Simulation summary

Within rev-vdW-DF2, the (11-20) surface of AlB2-type TaB2 in P6/mmm (4.6 Å film) is found to have a near-Fermi-level density of states (DOS, window half-width ≈ 0.2 eV) of 0.314 states/eV per atom.